Within DFT-PBE, Si1 Ti1 V1 (Pnma) is found to have a ΔH_f of -0.7 eV atom⁻¹.
LiBePO4 (Pc) was studied in DFT-HSE06, where its ΔH_f equals -2.6 eV atom⁻¹.
S3 Sn1 Ti1 (P-31m) was studied in r2SCAN+rVV10, where its ΔH_f equals -1.0 eV atom⁻¹.
Na2FeCl2F4 (C2/m) was studied in r2SCAN+U, where its ΔH_f equals -2.2 eV atom⁻¹.